Calculated properties

hydroxylated (-111) surface of monoclinic ZrO2, with 4.5 bridging OH groups per nm², reaction Ru(tmm)(CO)3 → Ru(tmm)(CO)2* + CO (Ru(tmm)(CO)3 = tricarbonyl(trimethylenemethane)ruthenium) at a full inhibitor layer of butylphosphonic acid (bound by BuPO3H2 + OH* → PC4H10O3* + H2O; 4.5 per nm²), less one molecule per cell,, 1.33 nm² supercell, gas pressure 10 Pa by transition-state theory on HSE06-D3(BJ)//r2SCAN+rVV10 (remark: not checked against measurements; a surface atom is drawn up, over an unknown barrier; from a constrained structure, not a true saddle; the reference layer relaxed to a lower form; with estimated vibrations) => log10 of the forward rate constant from the adsorbed state (s⁻¹) at 250 °C -48.8
amorphous SiO2 with 4.1 OH per nm², reaction Mo(CO)6 → Mo(CO)5* + CO at a full inhibitor layer of acetic acid (bound by AcOH + OH* → C2H3O2* + H2O; 3.4 per nm²), 1.45 nm² cell, gas at 10 Pa by transition-state theory on rev-vdW-DF2//r2SCAN+rVV10 (remark: not checked against measurements; one patch of a glass that a learned potential made; the slab has a lower form; with estimated vibrations) => log10 of the forward rate constant from the adsorbed state (s⁻¹) at 250 °C -2.0
clean TiN(100), reaction RuCp2 → C10H9Ru* + H* (by C-H scission, with the H going to the surface's N; RuCp2 = bis(cyclopentadienyl)ruthenium) at a full inhibitor layer of trimethoxy(propyl)silane (bound by Si(nPr)(OMe)3 → SiC5H13O2* + CH3O*; 1.7 per nm²), 1.78 nm² supercell, gas pressure 10 Pa by transition-state theory on rev-vdW-DF2//r2SCAN+rVV10 (remark: not checked against measurements; with estimated vibrations) => log10 of the forward rate constant from the adsorbed state (s⁻¹) at 250 °C -5.8
H/Ge(100)-(2×1) at one H per dimer atom, reaction Ge-H* + SiMe3(NMe2) → Ge-NMe2* + SiHMe3 (SiMe3(NMe2) = (dimethylamino)trimethylsilane), 1.28 nm² supercell, gas pressure 10 Pa by transition-state theory on ωB97M-V//r2SCAN+rVV10 (remark: r2SCAN+rVV10 missed its lab check on sticking probabilities; with estimated vibrations) => log10 of the forward rate constant from the adsorbed state (s⁻¹) at 250 °C -6.2
H/Si(100)-(2×1) at one H per dimer atom, reaction Si-H* + Ru(tmm)(CO)3 → Si-Ru(CO)3(tmm·H)* (Ru(tmm)(CO)3 = tricarbonyl(trimethylenemethane)ruthenium) at a full inhibitor layer of butylphosphonic acid (bound by BuPO3H2 + H* → PC4H10O3* + H2; 5.1 per nm²), 1.18 nm² supercell, gas pressure 10 Pa by transition-state theory on optB88-vdW//r2SCAN+rVV10 (remark: not checked against measurements; a surface atom is drawn up, over an unknown barrier; from a constrained structure, not a true saddle; its electronic state is in doubt; other bonds change too; with estimated vibrations) => log10 of the forward rate constant from the adsorbed state (s⁻¹) at 250 °C -42.9
amorphous TiO2 surface bearing 4.1 OH groups per nm², reaction O-H* + HfCp(OMe)3 → O-Hf(OMe)3* + CpH (HfCp(OMe)3 = (cyclopentadienyl)trimethoxohafnium), 1.46 nm² supercell, gas pressure 10 Pa by transition-state theory on rev-vdW-DF2//r2SCAN+rVV10 (remark: this method missed its lab check on sticking probabilities; a higher saddle may lie on the way; one patch of a glass that a learned potential made; with estimated vibrations) => log10 of the forward rate constant from the adsorbed state (s⁻¹) at 250 °C 5.4
amorphous Si3N4 surface with 4.3 NH2 nm⁻² and 4.3 NH nm⁻², reaction N-H* + CoCp(CO)2 → N-Co(CO)2* + CpH (CoCp(CO)2 = dicarbonyl(cyclopentadienyl)cobalt), 1.16 nm² supercell, gas pressure 10 Pa by transition-state theory on rev-vdW-DF2//r2SCAN+rVV10 (remark: this method missed its lab check on sticking probabilities; its edge-sharing tetrahedra may be unusually reactive; one patch of a glass that a learned potential made; the slab has a lower form; with estimated vibrations) => log10 of the forward rate constant from the adsorbed state (s⁻¹) at 250 °C -5.0
amorphous Al2O3 surface bearing 7.2 OH groups per nm², reaction O-H* + HfCp2Me2 → O-Hf(C5H5)Me2* + CpH (HfCp2Me2 = bis(cyclopentadienyl)dimethylhafnium), 1.11 nm² supercell, gas pressure 10 Pa by transition-state theory on rev-vdW-DF2//r2SCAN+rVV10 (remark: this method missed its lab check on sticking probabilities; a lower path may exist; includes a surface proton's move; one patch of a glass that a learned potential made; the slab has a lower form; with estimated vibrations) => log10 of the forward rate constant from the adsorbed state (s⁻¹) at 250 °C 6.8
native-oxide model for ruthenium consisting of a disordered RuO2 layer on Ru(0001) with 3.8 OH per square nanometre, reaction O-H* + RuO4 → O* and (RuO4·H)*, 1.57 nm² supercell, gas pressure 10 Pa by transition-state theory on optB88-vdW//r2SCAN+rVV10 (remark: r2SCAN+rVV10 missed its lab check on sticking probabilities; a structure isn't fully relaxed; includes a rearrangement of the surface; its electronic state is in doubt; one patch of a glass that a learned potential made; other bonds change too; with estimated vibrations) => log10 of the forward rate constant from the adsorbed state (s⁻¹) at 250 °C 5.4
amorphous InGaZnO4 surface bearing 6.9 OH groups per nm², reaction [C4H9S]* + Ru(EtCp)2 → EtCp* + [C4H9S]Ru(EtCp) (Ru(EtCp)2 = bis(ethylcyclopentadienyl)ruthenium) at a full inhibitor layer of butanethiol (bound by BuSH + OH* → C4H9S* + H2O; 5.2 per nm²), less one molecule per cell,, 1.16 nm² supercell, gas pressure 10 Pa by transition-state theory on rev-vdW-DF2//r2SCAN+rVV10 (remark: not checked against measurements; a lower path may exist; from a constrained structure, not a true saddle; one patch of a glass that a learned potential made; the slab has a lower form; with estimated vibrations) => log10 of the forward rate constant from the adsorbed state (s⁻¹) at 250 °C -30.1
OH-covered wurtzite CoO(0001) (5.7 bridging OH/nm²) as a model for the native oxide on Co, reaction Ru(EtCp)2 → Ru(EtCp)* + EtCp* (Ru(EtCp)2 = bis(ethylcyclopentadienyl)ruthenium), 1.40 nm² supercell, gas pressure 10 Pa by transition-state theory on optB88-vdW//r2SCAN+rVV10 (remark: r2SCAN+rVV10 missed its lab check on sticking probabilities; a lower path may exist; the saddle covers only part of the step; this method nearly closes the oxide's gap; with estimated vibrations) => log10 of the forward rate constant from the adsorbed state (s⁻¹) at 250 °C -6.7
amorphous HfO2 surface bearing 6.7 OH groups per nm², reaction [C2H5O]* + HfCp(NMe2)3 → NMe2* + [C2H5O]Hf(C5H5)(NMe2)2 (HfCp(NMe2)3 = (cyclopentadienyl)tris(dimethylamido)hafnium) at a full inhibitor layer of ethanol (bound by EtOH + OH* → C2H5O* + H2O; 5.9 per nm²), 1.19 nm² supercell, gas pressure 10 Pa by transition-state theory on ωB97M-V//r2SCAN+rVV10 (remark: not checked against measurements; a higher saddle may lie on the way; from a constrained structure, not a true saddle; one patch of a glass that a learned potential made; the constraint may raise the top; with estimated vibrations) => log10 of the forward rate constant from the adsorbed state (s⁻¹) at 250 °C -21.8